Calculations on wurtzite GaN with B on 16.7% of the cation sites ((0001) film at +3% biaxial strain, one quasi-random Ga40B8N48 cell, lowest unconstrained path found for polarization reversal in 48 formula units) with PBEsol (remark: not checked against measurements) yield a barrier height for polarization switching of 97.5 meV per formula unit.
With CCSD(T)//ωB97X-D3(BJ), we obtain for dissociative ionization of gaseous Ge(SiH3)3 to Ge(SiH3)2⁺ + SiH3 + 2e⁻ by electron impact (remark: not checked against measurements) a thermochemical reaction threshold ΔE(0 K) of 10.22 eV.
With r2SCAN+rVV10, we obtain for the reaction Si-O + NH3 → Si-NH2 + H-O of one molecule with one Si-O bond in amorphous SiO2 of ordinary density, built by bond switching (at one 1.63 Å bond picked for a low transition state, with the attacked Si bonded to 4 O, and the leaving O to 2 Si at an angle of 133° to the bond) (remark: this method missed its lab check on reaction energies; the glass is a bond-switching model) a ΔG of reaction at 25 °C, 1 bar per gas of 0.48 eV, a ΔG of reaction at 400 °C, 1 bar per gas of 1.06 eV and a ΔG of reaction at 900 °C, 1 bar per gas of 1.78 eV.
With r2SCAN+rVV10, we obtain for a free-standing (010) film of 2 cation layers cut from monoclinic (P21/c) HfO2 (bare) (remark: not checked against measurements; it may have no barrier to the lower form; only metastable) a mean metal–ligand bond distance ⟨d⟩ in metal layer 1 numbered from the surface and averaged over the two faces of 2.032 Å.
With HSE06 on r2SCAN geometries, we obtain for an O atom (bonded to 3 Ga; 3.44 Å from the defect) at an O vacancy holding one H (charge -1; as H on metal; the missing O was bonded to 3 Ga; nearest metals Ga at 1.8 Å, Ga at 2.2 Å, Ga at 2.4 Å, Ga at 2.8 Å and Zn at 3.2 Å) in amorphous mixed oxide of indium, gallium and zinc in the atomic proportions 1:4:1 (remark: such values missed their lab check; a learned potential made the glass; it may ionize in a larger cell; metals trap two of the electrons, and in HSE06 such forms are almost never as stable as charge +1) a ¹⁷O QCC (C_Q) of 4.92 MHz.
With rev-vdW-DF2, we obtain for the reaction Ti(N(CH3)2)3(Cp)* → Ti(N(CH3)2)3* + (Cp)* on Si-terminated C54-TiSi2(111) (remark: this method missed its lab check; a much lower path may exist; DFT didn't follow the whole path) an energy barrier for the surface reaction from the adsorbed initial state of 1.17 eV and a transition-state energy referenced to the vapor-phase reactant of -0.07 eV.
Calculations on the gas-phase dissociative electron attachment e⁻ + SnHEt2 → SnHEt⁻ + C2H5 with r2SCAN-D4//ωB97X-D3(BJ) (remark: not checked against measurements) yield a thermochemical reaction threshold ΔE(0 K) of 0.33 eV.
With transition-state theory on ωB97M-V//r2SCAN+rVV10, we obtain for benzaldehyde adsorbed on amorphous Al2O3 with 7.2 OH per nm² (1.11 nm² cell, gas at 10 Pa) (remark: not checked against measurements; one patch of a glass that a learned potential made; the slab has a lower form) a base-10 logarithm of the equilibrium fractional coverage of the intact adsorbate at 250 °C, without reactions of -2.8.
With PBEsol, we obtain for wurtzite GaN with Mg on 16.7% of the cation sites and Hf on 16.7% of the cation sites ((0001) film at +2% biaxial strain, one quasi-random Ga32Mg8Hf8N48 cell, single domain) (remark: not checked against measurements) a C11 of 251 GPa, a C12 of 108 GPa, a C13 of 101 GPa, a C33 of 193 GPa and a C44 of 81 GPa.
With r2SCAN + a Boltzmann size-effect model, we obtain for YNi4Si (space group No. 65) ((100) top surface, current in that plane and perpendicular to [001], single crystal with fully diffuse surfaces, with the a axis shorter than b) (remark: not checked against measurements; its bulk resistivity comes from a calculation that missed its lab check) a square-wire resistivity at 295 K and 5 nm linewidth of 29.1 μΩ cm, a square-wire resistivity at 295 K and 10 nm linewidth of 20.3 μΩ cm and a square-wire resistivity at 295 K and 20 nm linewidth of 15.8 μΩ cm.
Calculations on the CHNH2 adsorbate on Mo(111) with optB88-vdW//rev-vdW-DF2 (remark: the same calculation in rev-vdW-DF2 missed its lab check) yield a formation energy relative to CH4(g), NH3(g) and H2(g) of 0.63 eV.
With HSE06, we obtain for monoclinic (P21/c) Hf0.5Zr0.5O2 with Gd on 6.25% of the cation sites, Ga on 6.25% of the cation sites and compensating vacancies on 3.12% of the O sites (stress-free, one quasi-random Hf14Zr14Gd2Ga2O62 cell) (remark: not checked against measurements) a shortest pseudocubic lattice parameter of 5.156 Å, a bpc (apc ≤ bpc ≤ cpc) of 5.182 Å and a largest of the three pseudocubic cell lengths of 5.320 Å.